HSE predicts that Al on Si's site near the interface of nitrided SiO2 on the polar faces of 4H-SiC (d = 0.5 Å into 4H-SiC, interface 1, 4H-SiC (0001) (Si face)/nitrided SiO2) (remark: one site in one model; this method missed its lab check) has an ε(0/-1) − E_VBM, 4H-SiC of 0.21 eV.